Simulation summary

r2SCAN meta-GGA run on a-InGaZnO4, Ga atom (bonded to 4 O; 2.66 Å from the defect) at interstitial H (charge -1; as a hydroxyl; nearest metals Ga at 2.3 Å, Ga at 2.4 Å, Ga at 2.7 Å, Zn at 2.7 Å and Zn at 2.7 Å) (remark: such values missed their lab check; a learned potential made the glass; the structure isn't a minimum in HSE06; it may ionize in a larger cell; metals trap two of the electrons, and in HSE06 such forms are almost never as stable as charge +1; includes a lasting rearrangement of the glass) finished: quadrupole coupling C_Q of ⁷¹Ga = 18.3 MHz, field-gradient asymmetry η = 0.46
LAK on r²SCAN geometries run on amorphous 1:2:1 indium-gallium-zinc oxide, Ga atom (bonded to 4 O at 1.84 to 1.89 Å), non-defective cell, melt-quench realization 2 (remark: such values missed their lab check; a learned potential made the glass) finished: quadrupole coupling C_Q of ⁷¹Ga = 13.3 MHz
LAK on r²SCAN geometries run on a-Ga2O3, Ga atom (bonded to 4 O; to 5 O without the defect; 2.45 Å from the defect) at an O vacancy holding one H (charge -1; as H on metal; the missing O was bonded to 3 Ga; nearest metals Ga at 1.6 Å, Ga at 1.9 Å, Ga at 2.4 Å, Ga at 3.2 Å and Ga at 3.5 Å) (remark: such values missed their lab check; a learned potential made the glass; metals trap two of the electrons, and in HSE06 such forms are almost never as stable as charge +1) finished: quadrupole coupling C_Q of ⁷¹Ga = 27.7 MHz
r²SCAN with semicore states run on amorphous 1:3:2 indium-gallium-zinc oxide, Ga atom (bonded to 5 O at 1.84 to 2.08 Å) (the lower in coupling of 2 such), non-defective cell, melt-quench realization 3 (remark: such values missed their lab check; a learned potential made the glass; the sign means little, as η is near 1) finished: quadrupole coupling C_Q of ⁷¹Ga = -12.6 MHz
r²SCAN with semicore states run on Ga-Zn-O in the amorphous phase (Ga:Zn at. ratio 1:5), Ga atom (bonded to 4 O at 1.83 to 1.90 Å), non-defective cell, melt-quench realization 1 (remark: such values missed their lab check; a learned potential made the glass) finished: quadrupole coupling C_Q of ⁷¹Ga = 24.7 MHz
r2SCAN meta-GGA run on Ga-Zn-O in the amorphous phase (Ga:Zn at. ratio 5:1), Ga atom (bonded to 5 O at 1.87 to 2.09 Å), non-defective cell, melt-quench realization 1 (remark: such values missed their lab check; a learned potential made the glass) finished: quadrupole coupling C_Q of ⁷¹Ga = -24.3 MHz, field-gradient asymmetry η = 0.56
HSE06 on r²SCAN geometries run on amorphous 3:2:1 indium-gallium-zinc oxide, Ga atom (bonded to 4 O; 2.61 Å from the defect) at an O vacancy (charge 0; the missing O was bonded to 2 In and 1 Ga; nearest metals In at 1.8 Å, In at 2.3 Å, Ga at 2.6 Å, Ga at 3.0 Å and Ga at 3.3 Å) (remark: such values missed their lab check; a learned potential made the glass; it may ionize in a larger cell) finished: quadrupole coupling C_Q of ⁷¹Ga = 24.7 MHz
r2SCAN meta-GGA run on amorphous 3:1:2 indium-gallium-zinc oxide, Ga atom (neighbours O at 1.85, 1.89, 1.92, 2.06 and 2.30 Å; nearest metal Zn at 3.05 Å; 2.83 Å from the defect) at interstitial H (charge +1; as a hydroxyl; nearest metals Zn at 2.5 Å, In at 2.7 Å, Ga at 2.8 Å, Ga at 3.0 Å and In at 3.1 Å) (remark: such values missed their lab check; a learned potential made the glass; the structure isn't a minimum in HSE06) finished: quadrupole coupling C_Q of ⁷¹Ga = -26.6 MHz, field-gradient asymmetry η = 0.64
HSE06 on r²SCAN geometries run on amorphous 2:1:2 indium-gallium-zinc oxide, Ga atom (bonded to 5 O; to 6 O without the defect; 3.66 Å from the defect) at an O vacancy holding one H (charge +1; as H on metal; the missing O was bonded to 1 In and 2 Ga; nearest metals Ga at 2.1 Å, Ga at 2.4 Å, In at 2.7 Å, Zn at 3.2 Å and Zn at 3.2 Å) (remark: such values missed their lab check; a learned potential made the glass) finished: quadrupole coupling C_Q of ⁷¹Ga = -13.8 MHz
HSE06 on r²SCAN geometries run on amorphous In-Ga-Zn oxide (In:Ga:Zn = 4:2:3), Ga atom (bonded to 4 O at 1.81 to 1.97 Å), defect-free, quenched sample 5 (remark: such values missed their lab check; a learned potential made the glass) finished: quadrupole coupling C_Q of ⁷¹Ga = 17.8 MHz
LAK on r²SCAN geometries run on In-Ga-O in the amorphous phase (In:Ga at. ratio 1:1), Ga atom (bonded to 4 O at 1.81 to 1.86 Å) (the higher in coupling of 2 such), non-defective cell, melt-quench realization 2 (remark: such values missed their lab check; a learned potential made the glass) finished: quadrupole coupling C_Q of ⁷¹Ga = 11.1 MHz
LAK on r²SCAN geometries run on In-Ga-O in the amorphous phase (In:Ga at. ratio 1:5), Ga atom (neighbours O at 1.82, 1.90, 1.97 and 1.98 Å; H at 1.74 Å; nearest metal Ga at 2.79 Å; 1.74 Å from the defect) at interstitial H (charge -1; as H on metal; nearest metals Ga at 1.7 Å, In at 2.0 Å, Ga at 3.1 Å, Ga at 3.2 Å and Ga at 3.2 Å) (remark: such values missed their lab check; a learned potential made the glass; usually not the lowest form at this charge; includes a lasting rearrangement of the glass) finished: quadrupole coupling C_Q of ⁷¹Ga = -6.3 MHz, field-gradient asymmetry η = 0.52